Simulation summary

monoclinic Ag4Cu2F9 (space group C2/c) by r²SCAN+U -> states at the Fermi level 0.34 per eV per atom
Ba8Au5F (space group I-4) by r²SCAN -> states at the Fermi level 0.67 per eV per atom
ThIrAl (space group P-62m) by r²SCAN -> states at the Fermi level 0.52 per eV per atom
PdSnSe4 (space group P2/m) by r²SCAN+rVV10 -> states at the Fermi level 0.10 per eV per atom
tetragonal Fe3NiIr4 (space group I4/mmm) by r²SCAN -> states at the Fermi level 0.54 per eV per atom
hexagonal Mg4IrPdGe2 (space group P-6m2) by r²SCAN -> states at the Fermi level 0.17 per eV per atom
orthorhombic ScAg6Zn5 (space group Cmmm) by r²SCAN -> states at the Fermi level 0.31 per eV per atom
Y3NiIn5 (space group P-62m) by r²SCAN -> states at the Fermi level 0.29 per eV per atom
Pd4PtAg (space group Fddd) by r²SCAN -> states at the Fermi level 0.98 per eV per atom
rhombohedral FrIrCl6 (space group R-3m) by r²SCAN+rVV10 -> states at the Fermi level 0.53 per eV per atom
BaAu3As3 (space group Pm-3n) by r²SCAN+rVV10 -> states at the Fermi level 0.31 per eV per atom
orthorhombic ScNb5 (space group Cmmm) by r²SCAN -> states at the Fermi level 1.45 per eV per atom
trigonal Zr3Ag2Zn4 (space group P-3m1) by r²SCAN -> states at the Fermi level 0.32 per eV per atom
trigonal PdAg6Zn10 (space group P-31m) by r²SCAN -> states at the Fermi level 0.23 per eV per atom
rhombohedral Sc3HfAl8 (space group R3m) by r²SCAN -> states at the Fermi level 0.39 per eV per atom
V3CrRu4 (space group Pmmm) by r²SCAN -> states at the Fermi level 0.87 per eV per atom